Crystal & System & Functional & Remark & C_Q(⁶⁷Zn) [MHz] \\
\hline
a-In-Zn-O (cation ratio In:Zn = 1:2) & Zn atom (bonded to 4 O; 3.38 Å from the defect) at interstitial H (charge -1; as a hydroxyl; nearest metals Zn at 2.5 Å, Zn at 2.7 Å, In at 2.8 Å, Zn at 2.8 Å and In at 3.1 Å) & LAK on r2SCAN geometries & such values missed their lab check; a learned potential made the glass; it may ionize in a larger cell; metals trap two of the electrons, and in HSE06 such forms are almost never as stable as charge +1; includes a lasting rearrangement of the glass & 28.4 \\
a-Ga-Zn-O (cation ratio Ga:Zn = 1:1) & Zn atom (bonded to 5 O; 2.60 Å from the defect) at interstitial H (charge +1; as a hydroxyl; nearest metals Zn at 2.5 Å, Ga at 2.5 Å, Zn at 2.5 Å, Zn at 2.6 Å and Ga at 2.8 Å) & LAK on r2SCAN geometries & such values missed their lab check; a learned potential made the glass; includes a lasting rearrangement of the glass; the sign means little, as η is near 1 & 19.7 \\